Computed values

Formula	Case	Method	Remark	Passivation reaction energy (negative if exothermic) exchanging atoms with rhombohedral Sb and Si (Fermi level at mid-gap of Si0.5Ge0.5) [eV]
Si dangling bond (backed by two Si and one Ge) with Sb in place of the Si near the interface of SiO2 on Si0.5Ge0.5(001) strained to Si	0.8 Å into the Si0.5Ge0.5 from interface 2	r²SCAN	one site in one model; not checked against measurements	-1.03
Si dangling bond (backed by one Ge, one O and one Si) with Sb in place of the Si near the interface of HfO2/SiO2 on Si0.5Ge0.5(001) strained to Si	0.6 Å into the Si0.5Ge0.5 from interface 1, the upper (001) face of Si0.5Ge0.5 against SiO2	HSE06	one site in one model; not checked against measurements	0.18